DFT results

At the evGW0@r2SCAN level, Mg8TiSi3S16 (Pm) shows a computed band-gap energy of 4.4 eV. At the evGW@r2SCAN level, KTlCl4 (I4_1/a) (biaxial ε∥ = +1.5%, (100) plane) shows a computed band-gap energy of 6.1 eV. According to HSE06 hybrid DFT, Al8As3Sb5 (R3m) has a computed band-gap energy of 1.2 eV. At the HSE06 hybrid DFT level, CdSnSTe (I-4m2) shows a computed band-gap energy of 0.0 eV. At the GGA-PBEsol level, bismuth oxysulfide (Pnnm) (under biaxial strain of +1.5% in the (100) plane, other dimensions fixed) shows a computed band-gap energy of 0.7 eV. At the SOGGA level, Sn4Ge7C5 (Pm) shows a computed band-gap energy of 0.0 eV. According to HSE06 hybrid DFT, BaCaTi2O6 (Pmm2) (under biaxial strain of +2.4% in the (100) plane, other dimensions fixed) has a computed band-gap energy of 4.0 eV. According to BEEF-vdW, Pb2AlNbO6 (Fm-3m) has a computed band-gap energy of 2.7 eV. At the TASK level, ReCl6 (P-31m) (+2% biaxial strain in the (0001) plane) shows a computed band-gap energy of 0.0 eV. According to r2SCAN meta-GGA, MoTlBr6 (Fm-3m) has a computed band-gap energy of 0.0 eV. At the WC level, Hf7In (Cmmm) (3 GPa) shows a computed band-gap energy of 0.0 eV. According to M08-SO, C20H10N4O2 (P-1) has a computed band-gap energy of 4.2 eV.